amorphous SiO2 on rutile SnO2(101), O atom (bonded to 1 Si at 1.62 Å and 2 Sn at 2.10 to 2.19 Å; at the interface) in a stack
functional: PBEsol ΔSCF on HSE06 geometries
remark: atoms' shifts narrowly missed their lab check; one small model of the interface
core-level O 1s binding-energy shift (relative to the mean line inside the rutile SnO2): 0.74 eV
initial-state part of the O 1s shift (relative to the mean line inside the rutile SnO2): 0.08 eV
final-state (screening) part of the O 1s shift (relative to the mean line inside the rutile SnO2): 0.66 eV